Calculated properties

zinc blende Ge0.5Si0.5 (F-43m), substitutional gallium impurity at the germanium site (GaGe), ordered model, charge -1, no free-carrier scattering, 1e20 defects/cm³ by r2SCAN + T-matrix and Boltzmann transport (remark: this method missed its lab check on dopants that give free carriers; the real, disordered material conducts heat much less well) → average rate of phonon scattering by defects at 0.5 THz 0.00094 ns⁻¹, average rate of phonon scattering by defects at 1 THz 0.014 ns⁻¹, average rate of phonon scattering by defects at 1.5 THz 0.073 ns⁻¹, average rate of phonon scattering by defects at 2 THz 0.30 ns⁻¹, average rate of phonon scattering by defects at 3 THz 8.1 ns⁻¹, average rate of phonon scattering by defects at 4 THz 7.9 ns⁻¹